* BaMg3Ag in P21/m: r2SCAN meta-GGA cell volume per atom 28 Å³ per atom
* Pt2MgY in P4/mmm: r2SCAN meta-GGA cell volume per atom 19 Å³ per atom
* RhIrB2O6 in R-3: r2SCAN meta-GGA cell volume per atom 9 Å³ per atom
* Al3Ag2 in P-1: r2SCAN meta-GGA cell volume per atom 16 Å³ per atom